Crystal	Case	Method	Calculated initial band gap Eg of the thin slab with its surface states [eV]	ε_HOMO of the starting slab relative to the vacuum level [eV]	E_LUMO − E_vac of the slab before reaction [eV]	Calculated band gap Eg of the thin slab with surface states at the transition-state geometry [eV]	Calculated energy gap of the reacted thin slab including surface states once any gaseous product has left [eV]	top of the slab's occupied states referenced to vacuum after the step once any gaseous product has left [eV]
α-cristobalite SiO2(101) with 4.9 single silanols per nm²	reaction O-Hf(OiPr)3* → O-HfH(OiPr)2* + Me2C=O (β-hydride elimination; following O-H* + Hf(OiPr)4 → O-Hf(OiPr)3* + iPrOH; the grafted Hf is bonded to one O and one OH of the surface), 1.63 nm² cell	HSE06-D3(BJ)//r2SCAN+rVV10	6.14	-7.28	-1.14	4.76	6.16	-7.32